| formula | space group | case | measured | method | remark | result |
|---|---|---|---|---|---|---|
| In4S3Te3 | C2/m | at 3 GPa | - | LDA | - | electronic DOS in a window of about ±0.2 eV centered on the Fermi energy 0.198 states/eV per atom |
| copper gallium oxide | I4mm, tetragonal | at p = 8 GPa | - | r2SCAN+D3(BJ) | doubtful: the average over energy may be far from the value at the Fermi level itself, and can even change the other way | electronic DOS in a window of about ±0.2 eV centered on the Fermi energy 0.318 states/eV per atom |
| In3 Ni2 Pd1 | Cmmm, orthorhombic | (001) plane strained biaxially by +3%, remaining dimensions unchanged | - | LDA (VWN) | - | electronic DOS in a window of about ±0.2 eV centered on the Fermi energy 0.560 states/eV per atom |
| SrCaW2Se6 | P4/mmm | - | - | PBEsol | doubtful | electronic DOS in a window of about ±0.2 eV centered on the Fermi energy 0.402 states/eV per atom |
| Ag1 In1 Sn1 | Cm, monoclinic | - | - | revPBE | - | electronic DOS in a window of about ±0.2 eV centered on the Fermi energy 0.431 states/eV per atom |
| As1 Fe3 P2 Rh3 | Pm, monoclinic | - | - | PBE | - | electronic DOS in a window of about ±0.2 eV centered on the Fermi energy 0.689 states/eV per atom; spin polarization near E_F -76.37 %; largest local magnetic moment (spin contribution) 2.413 μB |
| NiFe | Fmmm | - | Fe0.5Ni0.5 (alloy, Fm-3m): ordered moment 2.54 μB (single crystal, for Fe, 300 K, disordered, neutron scattering) | PBEsol | - | electronic DOS in a window of about ±0.2 eV centered on the Fermi energy 0.899 states/eV per atom; spin polarization near E_F -48.73 %; largest local magnetic moment (spin contribution) 2.586 μB |
| Ag1 Ga1 S1 Te1 | Fmmm, orthorhombic | at p = 1 GPa | - | PBEsol | - | electronic DOS in a window of about ±0.2 eV centered on the Fermi energy 0.574 states/eV per atom |